Within GW (G0W0 from PBE), calcite-type AlBO3 is found to have a computed band-gap energy of 8.54 eV.
Ir2NiCu in P-6m2 (on the lattice of Co2NiCu) was studied in LDA (VWN), where its average DOS within approximately ±0.2 eV of the Fermi level equals 1.198 states/eV per atom and its average vF equals 2.775 10⁵ m/s.
Within SevenNet-l3i5 (machine-learned potential), TlAlSSe in R3m is found to have a GH of 20.78 GPa, an aggregate Young's modulus Y (VRH) of 54.20 GPa, an elastic tensor component C11 of 86.77 GPa, an elastic tensor component C12 of 35.60 GPa, an elastic tensor component C13 of 28.42 GPa and an elastic tensor component C33 of 63.75 GPa.
Within DFT-LDA, ordered Sn0.5Ge0.5S0.25Se0.75 in Pm (+2.4% uniaxial strain along [100], other dimensions held) (remark: doubtful: the k-points may have missed a band edge, or a crossing of bands) is found to have a computed band-gap energy of 0.76 eV.
Within GGA-PBEsol, SrBaRhO4 in I4mm (+2.4% biaxial strain in the (001) plane) is found to have an energy relative to the unstrained structure of 13.41 meV atom⁻¹ and a mean in-plane stress σ∥ (positive = tensile) of 5.845 GPa.
Within PBEsol+U, NaFeO2 in C2/m (+2% biaxial strain in the (001) plane) is found to have a maximum spin magnetic moment on a single atom of 4.137 μ_B. When unstrained NaFeO2 (β, Pna21) is measured, the ordered moment is 4.2 μB (for Fe, 290 K).
rutile SnO2 in P42/mnm was studied in GGA-PBEsol, where its harmonic average of the effective mass of holes over crystal directions equals 1.384 m0.
Within GGA-PBEsol, Y2InGaO6 in P-6m2 is found to have a volumetric mass density of 5.782 g/cm3, an average nearest-neighbor distance of 2.058 Å, an a-axis length of 3.588 Å, a length of lattice vector c of 11.80 Å and a mean bond length between the Y site and its 6 nearest neighbours of 2.284 Å.
Pb2BiTaO6 in P4/mmm (at 6 GPa) was studied in GGA-PBE, where its mean atomic volume equals 14.9 A^3/atom.
Within GGA-PBEsol, Hf2N in P42/mnm (+2.25% biaxial strain in the (001) plane) is found to have a mean atomic volume of 15.5 A^3/atom.
Within GGA-PBEsol, HgCdS2 in P63mc (+1.5% shear strain between [0001] and [11-20]) is found to have an average nearest-neighbor distance of 2.534 Å, a minimum distance from S to its nearest neighbors of 2.528 Å and a longest S–X distance (X = first-shell neighbor) of 2.549 Å.
Ti2WNiSi4 in Pm (-1% biaxial strain in the (100) plane) was studied in GGA-PBEsol, where its computed band-gap energy equals 0.00 eV.
Within GGA-PBE, InGa2P3 in Cm is found to have a computed band-gap energy of 0.77 eV.
Within MACE-MPA-0 (machine-learned potential), GaInO3 in R-3c is found to have a ΔHf of -1.75 eV per atom.
Within GGA-PBE, Sn2GaNbO6 in P4/mmm is found to have a volumetric mass density of 6.450 g/cm3, an average nearest-neighbor distance of 2.121 Å, an a-axis length of 3.995 Å, a length of lattice vector c of 8.000 Å and a mean bond length between the Sn site and its 12 nearest neighbours of 2.837 Å.
Within r²SCAN, ordered InCl0.5Br0.5 in P4/mmm is found to have a harmonic average of the effective mass of holes over crystal directions of 0.303 m0.
Within DFT-LDA, SnMoS4 in P-6m2 (+1.5% uniaxial strain along [0001]) (remark: doubtful: the gap is so narrow that the bands may be crossed or inverted) is found to have a computed band-gap energy of 0.04 eV.
tetragonal PbTiO3 was studied in PBE0, where its computed band-gap energy equals 3.63 eV.
Ge2Si in P3m1 (+4.5% biaxial strain in the (0001) plane) was studied in GGA-PBEsol, where its out-of-plane strain ε⊥ for the (0001) orientation equals -1.749 %.
LiLaPbP2 in Pmmm (-2.25% biaxial strain in the (001) plane) was studied in PET-OMat-S (machine-learned potential), where its energy relative to the unstrained structure equals 9.930 meV atom⁻¹ and its mean in-plane stress σ∥ (positive = tensile) equals -3.234 GPa.
Within PET-OMAD-S (machine-learned potential), ordered Ge0.5Si0.5O2 in P-6m2 (at 2 GPa) is found to have a mean atomic volume of 18.6 A^3/atom.
Within revTPSS, Hf8C5 in R-3m (+1% biaxial strain in the (0001) plane) is found to have an average DOS within approximately ±0.4 eV of the Fermi level of 0.400 states/eV per atom.
cubic CaHfO3 (at 6 GPa) was studied in GGA-PBEsol, where its mean atomic volume equals 13.0 A^3/atom.
Within GGA-PBE, a 2D sheet of TeMoO6 is found to have a work function Φ of 8.02 eV.